Calculated properties

formula & space group & system & method & remark & cleaving energy [J/m2] \\
\hline
ordered MgBr$_{0.5}$Cl$_{1.5}$ & C2/m & 2D sheet, 2 monolayers & PBE+D3(BJ) & - & 0.20 \\
PtSe$_2$Te$_2$Ti & Cm & 2D sheet, 3 monolayers & LDA & - & 0.37 \\
LuTlAsCl & R3m & sheet, 4 layers & PBE+D3(BJ) & - & 0.33 \\
2H-S$_2$Ta & - & 2D sheet, 1 ML & PBE+D3(BJ) & - & 0.53 \\
BiSb$_5$Se$_3$Te$_6$ & Cm & 2D sheet, 2 monolayers & rVV10 & - & 0.41 \\
GeSb$_2$Se$_4$ & R3m & 2D sheet, 2 monolayers & optB88-vdW & - & 0.44 \\
In5GaSe5S & Cm & sheet, 1 layer & PBE+D3(BJ) & - & 0.30 \\
CdCl$_2$ & R$\bar{3}$m & 2D sheet, 3 monolayers & PBE+D3(BJ) & - & 0.20 \\
Bi$_2$S$_6$SbY & Cm & 2D sheet, 2 monolayers & PBE+D3(BJ) & - & 0.34 \\
S$_2$Se$_2$SnTi & Pm & 2D sheet, 3 monolayers & PBE+D3(BJ) & doubtful & 0.38 \\
InSbSeTe2 & R3m & sheet, 2 layers & PBE+D3(BJ) & - & 0.48 \\
NbMoSe4 & Pmmn & sheet, 1 layer & PBE+D3(BJ) & - & 0.60 \\
ordered W$_{0.5}$Mo$_{0.5}$S$_2$ & Pmma & 2D sheet, 1 ML & PBE+D3(BJ) & - & 0.54 \\
ordered Sb$_2$Se$_{1.5}$Te$_{1.5}$ & Pm & 2D sheet, 1 ML & PBE+D3(BJ) & - & 0.55 \\
AsBi$_2$SbSeTe$_5$ & Pm & 2D sheet, 1 ML & PET-MAD-S 1.6+D3(BJ) (machine-learned potential) & - & 0.35 \\
HfTaSe2Te2 & Pm & sheet, 3 layers & PBE+D3(BJ) & - & 0.58 \\